DFT results

- LiAlF4 (space group P21/c): r2SCAN ρ_calc 3.15 g/cc, cohesive energy of the solid 5.09 eV per atom
- Hf2Si2AsTe (space group Pmma): r2SCAN ρ_calc 8.91 g/cc, signed distance to the hull of all other phases (positive above) 61 meV atom⁻¹, cohesive energy of the solid 5.25 eV per atom, DOS at E_F 0.30 per eV per atom
- CsKAl6O4N4 (space group P-42_1m): r2SCAN+rVV10 ρ_calc 3.57 g/cc, signed distance to the hull of all other phases (positive above) 134 meV atom⁻¹, cohesive energy of the solid 5.55 eV per atom
- CsPd4Te2 (space group Cmmm): r2SCAN ρ_calc 7.59 g/cc, signed distance to the hull of all other phases (positive above) 25 meV atom⁻¹, cohesive energy of the solid 3.58 eV per atom, DOS at E_F 0.47 per eV per atom
- BaTmCuS3 (space group P2_1/m): r2SCAN ρ_calc 5.44 g/cc, signed distance to the hull of all other phases (positive above) 36 meV atom⁻¹
- Co21PdAl17Te2 (space group I4mm): r2SCAN ρ_calc 6.77 g/cc, signed distance to the hull of all other phases (positive above) 47 meV atom⁻¹, cohesive energy of the solid 4.55 eV per atom, DOS at E_F 0.27 per eV per atom
- chalcopyrite-type CuPN2: r2SCAN+rVV10 ρ_calc 5.35 g/cc, signed distance to the hull of all other phases (positive above) -14 meV atom⁻¹, cohesive energy of the solid 4.64 eV per atom
- Co2NbAl (space group I4/mmm): r2SCAN ρ_calc 7.54 g/cc, signed distance to the hull of all other phases (positive above) 60 meV atom⁻¹, cohesive energy of the solid 5.25 eV per atom, DOS at E_F 0.34 per eV per atom